According to PBEsol+D3(BJ), PbMg$_{2}$GeAs$_{4}$ (#82) (remark: doubtful: it includes the strain energy of another functional's geometry) has a formation energy of -0.1 eV per atom.
According to DFT-PBEsol, chalcopyrite magnesium silicon arsenide has a volume of 23 A^3/atom.
At the PET-OMAD-S (machine-learned potential) level, Ti2NiPtGe2 (P-4m2) shows a volume of 16 A^3/atom.
At the AM05 level, ordered Ba$_{0.5}$Sr$_{0.5}$Ca$_{2}$P$_{2}$ (#12) shows a volume of 29 A^3/atom.